Q: What does vdW-DF2 give for Al3 N4 Sc1 (Pm) ((100)-plane biaxial strain: +3%)?
A: The total energy per atom referenced to zero strain is 21.01 meV/atom and the average in-plane stress (tensile positive) is 9.044 GPa.

Q: What does HSE06 hybrid DFT give for Bi1 F6 Ga1 (R-3) ((11-20)-plane biaxial strain: -0.5%)?
A: The calculated direct band gap is 6.642 eV, the total energy per atom referenced to zero strain is 0.191 meV/atom and the average in-plane stress (tensile positive) is -0.311 GPa.